CsMo3S3 (P63/m) was studied in r2SCAN meta-GGA, where its formation energy per atom equals -1.0 eV atom⁻¹.
Within HSEsol, BaRh2Ge4S6 (Pbca) is found to have a formation energy per atom of -0.9 eV atom⁻¹.
Within r2SCAN meta-GGA, Pb2CdTeO6 (C2/c) is found to have a formation energy per atom of -1.3 eV atom⁻¹.
Within r2SCAN meta-GGA, Na2Cu4S3 (C2/m) is found to have a formation energy per atom of -0.6 eV atom⁻¹.
Ti2Pt (I4/mmm) was studied in r2SCAN meta-GGA, where its formation energy per atom equals -0.8 eV atom⁻¹.
orthorhombic SmInO3 was studied in r2SCAN meta-GGA, where its formation energy per atom equals -2.8 eV atom⁻¹.
Within r2SCAN meta-GGA, Ti6Tl2O (I4/mmm) is found to have a formation energy per atom of -0.7 eV atom⁻¹.
Within r²SCAN+rVV10, Y2Se2S (Immm) is found to have a formation energy per atom of -2.2 eV atom⁻¹.
TiV3O9 (C2/m) was studied in r²SCAN+U, where its formation energy per atom equals -2.5 eV atom⁻¹.
Within r2SCAN meta-GGA, La6NbO12 (R-3) is found to have a formation energy per atom of -3.5 eV atom⁻¹.
Ta2NbRe (Fm-3m) was studied in r2SCAN meta-GGA, where its formation energy per atom equals -0.3 eV atom⁻¹.
Within r²SCAN+rVV10, ordered Mg0.25Hg0.25Cd0.5S (I-42m) is found to have a formation energy per atom of -0.8 eV atom⁻¹.
Within r2SCAN meta-GGA, Zr6CO (R32) is found to have a formation energy per atom of -1.0 eV atom⁻¹.
Within HSE06+D3, beta-gallium(II) sulfide is found to have a formation energy per atom of -0.8 eV atom⁻¹. In experiments on it, the formation enthalpy is -194.1 kJ/mol (298 K).
Within r²SCAN+rVV10, Pd5InSe2 (I4/mmm) is found to have a formation energy per atom of -0.4 eV atom⁻¹.
HfCoNi (Imma) was studied in r2SCAN meta-GGA, where its formation energy per atom equals -0.3 eV atom⁻¹.
Ga2SnI8 (C2/m) was studied in r²SCAN+rVV10, where its formation energy per atom equals -0.5 eV atom⁻¹.
Within r2SCAN meta-GGA, Ta2Al3 (C2/m) is found to have a formation energy per atom of -0.3 eV atom⁻¹. Measurements on Ta2Al3 (phase not stated) find a formation enthalpy of -94.6 kJ/mol (298 K, Knudsen effusion mass spectrometry).
Within r²SCAN+rVV10, Sr5Si2P (I4/mcm) is found to have a formation energy per atom of -0.7 eV atom⁻¹.
α-zirconium was studied in DFT (PBEsol), where its formation energy per atom equals 0.0 eV atom⁻¹.
Within r2SCAN meta-GGA, Pd3CuAl (Cmcm) is found to have a formation energy per atom of -0.6 eV atom⁻¹.
Within r2SCAN meta-GGA, Pr2Zn3Ge6 (Cmcm) is found to have a formation energy per atom of -0.4 eV atom⁻¹.
PbTe3 (P4/mmm) was studied in r2SCAN meta-GGA, where its formation energy per atom equals -0.2 eV atom⁻¹.
Within r2SCAN meta-GGA, TaVSi4 (P2) is found to have a formation energy per atom of -0.4 eV atom⁻¹.
NbGaSi (Fdd2) was studied in r2SCAN meta-GGA, where its formation energy per atom equals -0.4 eV atom⁻¹.
InTaSe2 (P-6m2) was studied in r²SCAN+rVV10, where its formation energy per atom equals -0.7 eV atom⁻¹.
Y3Cu2Ga (P-3m1) was studied in r²SCAN+rVV10, where its formation energy per atom equals -0.4 eV atom⁻¹.
Within r²SCAN+rVV10, CuIrF6 (R-3) is found to have a formation energy per atom of -1.8 eV atom⁻¹.
Ti3O4F (C2/m) was studied in r2SCAN meta-GGA, where its formation energy per atom equals -3.1 eV atom⁻¹.
Mg16Cr7N24Te (Pm) was studied in r2SCAN meta-GGA, where its formation energy per atom equals -0.8 eV atom⁻¹.
Nd3Au3Sb4 (I-43d) was studied in HSE06+D3, where its formation energy per atom equals -1.1 eV atom⁻¹.
Within r2SCAN meta-GGA, Mg2CdSeS2 (Cmc21) is found to have a formation energy per atom of -1.3 eV atom⁻¹.